Computed values

Q: What does r2SCAN give for GdPd6Pt2Bi (Amm2)?
A: The bulk modulus K is 157 GPa.

Task: estimate the r2SCAN+rVV10 result for Pt3Si2S6 (R-3m).
Answer: calculated density 4.59 g/cm3, E_compound − E_competing phases 240 meV per atom and E_coh per atom 4.64 eV per atom

Q: What does r2SCAN+rVV10 give for Ra2CaBr6 (P21/c)?
A: The volume per atom is 35 Å^3/atom.

Q: What does G₀W₀@r2SCAN give for KNb(BO3)2 (R-3)?
A: The calculated smallest vertical QP gap minus fundamental QP gap (G₀W₀ without e–h interaction) is 0.00 eV.

Task: estimate the HSE06 result for BeSiF6 (Fm-3m).
Answer: calculated E_g^dir 10.52 eV

Task: estimate the r2SCAN result for BaMgSi (P63/mmc).
Answer: formation energy -0.4 eV per atom

Q: What does PBE give for double perovskite La2MgHfO6?
A: The formation energy is -3.3 eV per atom.

Q: What does r2SCAN+D4 give for Si3H3OBr7·H2O (P1) (no spin)?
A: The formation energy is -0.9 eV per atom.

Q: What does r2SCAN+rVV10 give for Rb2PoBr6 (P42/m)?
A: The formation energy is -1.2 eV per atom.

Q: What does r2SCAN give for VWC2 (P63/mmc)?
A: The volume per atom is 10 Å^3/atom.

Q: What does PBE give for Co2BeAl2 (I4/mmm)?
A: The volume per atom is 11 Å^3/atom.

Task: estimate the r2SCAN result for ZrTa2ReOs2 (P4/mmm).
Answer: magnetic moment 0.0 μB/atom

Task: estimate the r2SCAN result for Fe2Co2Al (R-3m).
Answer: magnetic moment 1.7 μB/atom

Task: estimate the r2SCAN result for W3Re3Be2Si (P-62m).
Answer: magnetic moment 0.0 μB/atom

Q: What does r2SCAN give for calcia (I-43m)?
A: The formation energy is -2.9 eV per atom.
Experimentally, CaO (Fm-3m) has a formation enthalpy of -635.09 kJ/mol.

Q: What does r2SCAN give for Mn2FeSb (Cmcm)?
A: The maximum magnetic moment on an individual atom is 3.61 μB, the net magnetization is 1.86 T, the magnitude of the spin polarization at the Fermi level is 43 % and the energetic preference for ferromagnetism over the lowest-lying alternative ordering is 13.3 meV per magnetic atom.

Task: estimate the r2SCAN result for Nb10C7 (C2/m).
Answer: average energy of the filled Nb d states -3.33 eV

Q: What does r2SCAN give for TiNi2Al5 (P4/mmm)?
A: The bulk modulus K is 135 GPa.

Task: estimate the r2SCAN result for CaBe2(BO3)2 (C2/c).
Answer: formation energy -2.9 eV per atom

Task: estimate the r2SCAN result for Np3Ir2Ga9 (I4/mmm).
Answer: volume per atom 19 Å^3/atom

Task: estimate the r2SCAN+U result for Sr2NiReO6 (I4/m) (remark: the magnetic order is undecided).
Answer: magnetic moment 0.3 μB/atom

Task: estimate the r2SCAN+rVV10 result for YNI (C2/m).
Answer: volume per atom 23 Å^3/atom

Task: estimate the r2SCAN+U result for Na3MnGaO3F2 (P3m1).
Answer: magnetic moment 0.0 μB/atom

Task: estimate the r2SCAN result for Li4Mo3O11 (C2).
Answer: calculated density 2.70 g/cm3, E_compound − E_competing phases 43 meV per atom and E_coh per atom 5.25 eV per atom

Q: What does r2SCAN give for HfNi2CuBe2 (Cmmm)?
A: The formation energy is -0.3 eV per atom.

Q: What does HSE06 give for NaCu3S2 (P-3m1)?
A: The magnetic moment is 0.0 μB/atom.

Task: estimate the r2SCAN+U result for Na4Fe3O8 (P212121).
Answer: calculated energy band gap 0.8 eV

Q: What does PBE give for La2Co3 (P-3m1)?
A: The formation energy is 0.0 eV per atom.

Task: estimate the r2SCAN+rVV10 result for VCl2·2H2O (Cmcm).
Answer: volume per atom 12 Å^3/atom

Task: estimate the r2SCAN+rVV10 result for LiFe2RuO6 (R3).
Answer: volume per atom 10 Å^3/atom

Q: What does r2SCAN give for CsHg2 (I4/mcm)?
A: The magnetic moment is 0.0 μB/atom.

Q: What does r2SCAN give for rubidium hydroxide (Pbcm)?
A: The magnetic moment is 0.0 μB/atom.